H-covered Si(111) at 11.7 H atoms/nm², starting from the clean (2×2) reconstruction with adatoms and rest atoms, 1.53 nm² surface cell | HSE06//r2SCAN+rVV10 (remark: a rebuilt layer, which a real surface needn't reach; r2SCAN+rVV10 missed its lab check on level shifts) | highest occupied level of the slab (relative to vacuum) -5.17 eV | lowest unoccupied level of the slab (relative to vacuum) -3.46 eV
initially bare anatase TiO2(101), after replacing 3.4 O per nm² by 2 F each, 1.16 nm² cell | HSE06//r2SCAN+rVV10 | highest occupied level of the slab (relative to vacuum) -9.89 eV | lowest unoccupied level of the slab (relative to vacuum) -6.00 eV
amorphous HfO2 with 6.7 OH/nm², inhibitor layer of pyrrole (bound by pyrrole + OH* → C4H4N* + H2O), grafting density 0.8 molecules/nm², 1.19 nm² simulation cell | r2SCAN+rVV10 (remark: one patch of a glass that a learned potential made) | highest occupied level of the slab (relative to vacuum) -5.34 eV | lowest unoccupied level of the slab (relative to vacuum) -1.65 eV
fluorinated α-Al2O3(1-102), with 8.2 terminal F and 8.2 bridging F per nm², etch step *AlF3 + HCl(g) → *AlF3-Cl + H (on 1 O) (HCl splitting its H-Cl bond), 1.22 nm² surface cell | r2SCAN+rVV10 (remark: the surface is metastable, as it has a lower form) | highest occupied level of the slab (before the step, relative to vacuum) -11.29 eV | lowest unoccupied level of the slab (before the step, relative to vacuum) -5.06 eV
α-cristobalite SiO2(101) with 4.9 single silanols per nm², reaction O-H* + GeMe4 → O-GeMe3* + CH4 (first ligand exchange), 1.63 nm² cell | r2SCAN+rVV10 | highest occupied level of the slab (before the step, relative to vacuum) -8.31 eV | lowest unoccupied level of the slab (before the step, relative to vacuum) -1.60 eV | change in the cell's outward dipole (at the transition state, from the surface before the step) 0.96 e Å
Ge(100)-p(2×2) + 9.4 Br/nm², adsorbed on the bare buckled-dimer surface, 1.28 nm² surface cell | HSE06//r2SCAN+rVV10 (remark: a rebuilt layer, which a real surface needn't reach; r2SCAN+rVV10 missed its lab check on level shifts) | highest occupied level of the slab (relative to vacuum) -6.52 eV | lowest unoccupied level of the slab (relative to vacuum) -5.10 eV
β-Si3N4(0001) (clean surface), etch step *NH + HCl(g) → Cl (on 1 Si) + *NH-H (HCl splitting its H-Cl bond; once the site has reacted with 1 HCl), 1.50 nm² surface cell | r2SCAN+rVV10 (remark: the surface is metastable, as it has a lower form) | highest occupied level of the slab (before the step, relative to vacuum) -6.16 eV | lowest unoccupied level of the slab (before the step, relative to vacuum) -3.36 eV | change in the cell's outward dipole (with the products adsorbed, from the surface before the step) -0.04 e Å
AlN(10-10), with one F on each top Al and one H on each top N, etch step *AlF + *NH + HF(g) + HF(g) → *AlF-F + *NH-H + HF(g) (HF splitting its H-F bond over AlF and NH, with a second HF as the proton's relay), 0.93 nm² cell | r2SCAN+rVV10 | highest occupied level of the slab (before the step, relative to vacuum) -8.55 eV | lowest unoccupied level of the slab (before the step, relative to vacuum) -3.28 eV | change in the cell's outward dipole (at the transition state, from the surface before the step) 0.13 e Å
Si0.5Ge0.5(100)(2×1) with two H per dimer (one on each atom), etch step (*Si)2(*SiH)Ge(OH) + H2O(g) → (*Si)2Ge(OH)2 + *SiH2 (H2O breaking the Ge-Si dimer bond), 1.22 nm² slab cell, reaction at the Ge with starting bonds of 1.81 Å to O and 2.40, 2.42 and 2.46 Å to Si, of which the 2.46 Å one is cleaved | r2SCAN+rVV10 (remark: its k-points omit Γ, so the gap may be too wide; one random arrangement of the alloy) | highest occupied level of the slab (before the step, relative to vacuum) -5.10 eV | lowest unoccupied level of the slab (before the step, relative to vacuum) -3.44 eV
amorphous Ta2O5 with 4.7 OH/nm², inhibitor layer of 3-hexyne (bound by hexyne + H* → C6H11*), grafting density 0.8 molecules/nm², 1.27 nm² simulation cell | r2SCAN+rVV10 (remark: one patch of a glass that a learned potential made; the slab has a lower form; this layer may not form) | highest occupied level of the slab (relative to vacuum) -5.19 eV | lowest unoccupied level of the slab (relative to vacuum) -3.04 eV
bare GaN(10-10), etch step HCl(g) → Cl (on 1 Ga) + H (on 1 N) (HCl splitting its H-Cl bond, starting over Ga and N), 0.99 nm² cell | r2SCAN+rVV10 | highest occupied level of the slab (before the step, relative to vacuum) -5.88 eV | lowest unoccupied level of the slab (before the step, relative to vacuum) -3.96 eV | change in the cell's outward dipole (with the products adsorbed, from the surface before the step) -0.24 e Å
H-terminated 4H-SiC(11-20), neutral Ge atom on Si's site, 1.07 nm² supercell | r2SCAN+rVV10 (remark: its k-points omit Γ, so the gap may be too wide) | highest occupied level of the slab (with Ge in the third atomic layer, relative to vacuum) -5.45 eV | lowest unoccupied level of the slab (with Ge in the third atomic layer, relative to vacuum) -1.92 eV | highest occupied level of the slab (with Ge in the fourth atomic layer, relative to vacuum) -5.44 eV | lowest unoccupied level of the slab (with Ge in the fourth atomic layer, relative to vacuum) -1.90 eV